First-principles data

monoclinic ordered Hf$_{0.5}$Zr$_{0.5}$O$_2$ (Pc), Al replacing Hf (Al$_\text{Hf}$), polar orthorhombic phase, Hf and Zr in alternate (001) planes, charge 0, spin 1/2, about C1 symmetry, nucleus: Zr with 7 O at 2.01 to 2.40 Å, 2.4 Å from the atom with the most spin
functional: DD-PBE0 on HSE06 geometries
remark: a lower, rearranged state exists; the isotropic part is numerically unsure by about 3 MHz; the isotropic part lacks core polarization
⁹¹Zr isotropic hyperfine coupling constant: 5.29 MHz

baddeleyite (zirconia), Zr self-interstitial (Zr$_\text{i}$), charge +3, spin 1/2, about C1 symmetry, nucleus: Zr with 7 O at 2.01 to 2.26 Å, 2.96 Å from the atom with the most spin
functional: DD-PBE0 on HSE06 geometries
remark: hardly checked against measurements for such a metal; much of the isotropic part may be the PAW potential's error; the isotropic part is numerically unsure by about 3 MHz; the orbital term is left out, and may be large; the isotropic part lacks core polarization
⁹¹Zr isotropic hyperfine coupling constant: 5.05 MHz